{"formula": "rearranged form of amorphous SiO2 with F", "case": "one impact of a neutral 25 eV H atom, incident along the normal, aimed at a point 0.1 Å from the highest Si atom, on a line that passes 0.89 Å from F 0.8 Å above the top and 0.10 Å from Si 0.4 Å below the top, slab at 0 K, depths below the host's highest atom, negative above it", "xc": "r2SCAN molecular dynamics", "remark": "one trajectory, not a mean; a learned potential made the glass", "ΔPE at 0.1 fs [eV]": -0.01, "ΔPE at 1 fs [eV]": 0.03, "ΔPE at 2 fs [eV]": 0.33, "ΔPE at 2.9 fs [eV]": 1.65, "ΔPE at 3.8 fs [eV]": 4.57, "ΔPE at 4.9 fs [eV]": 13.30}
{"formula": "amorphous InGaZnO₄ cooled from the melt at 3 K/ps", "case": "In atom (bonded to 5 O; 2.69 Å from the defect) at interstitial H (charge +1; as a hydroxyl; nearest metals In at 2.5 Å, In at 2.7 Å, In at 2.7 Å, Zn at 2.7 Å and Ga at 2.7 Å)", "xc": "r2SCAN", "remark": "such values missed their lab check, which had only other elements; a learned potential made the glass", "¹¹⁵In nuclear quadrupole coupling constant (C_Q) [MHz]": 369, "EFG asymmetry parameter η": 0.80}